DFT results

DD-PBE0 on HSE06 geometries run on BN in F-43m, Mg on B's site next to a vacancy of N, charge -1, spin 1/2, about Cs symmetry, nucleus: N with 4 B at 1.55 to 1.57 Å, 3.85 Å from the atom with the most spin, mean of 2 alike finished: isotropic hyperfine parameter A_iso of ¹⁴N = 2.95 MHz, ¹⁴N anisotropic hyperfine constant b (A∥ = a + 2b) = 0.36 MHz, C_Q(¹⁴N) = -0.12 MHz, spin density integrated over the atom's Voronoi cell = 0.006 electrons
PBEsol on HSE06 geometries run on wurtzite aluminum nitride, calcium–vacancy complex (Ca_{Al}–Va_{N}), charge -1, spin 1/2, about C1 symmetry, nucleus: N with 4 Al at 1.91 to 1.92 Å and 1 Ca at 2.95 Å, 1.92 Å from the atom with the most spin finished: isotropic hyperfine parameter A_iso of ¹⁴N = 22.6 MHz, ¹⁴N anisotropic hyperfine constant b (A∥ = a + 2b) = 1.91 MHz, C_Q(¹⁴N) = 0.17 MHz, spin density integrated over the atom's Voronoi cell = 0.047 electrons